{"formula": "nitrogen diffusion along the Σ5 (310)[001] symmetric tilt grain boundary in fcc rhodium", "xc": "PBEsol", "remark": "the same calculation in r2SCAN missed its lab check", "segregation energy, E_seg, with respect to the most stable bulk site in Rh (negative for attraction) [eV]": -1.31}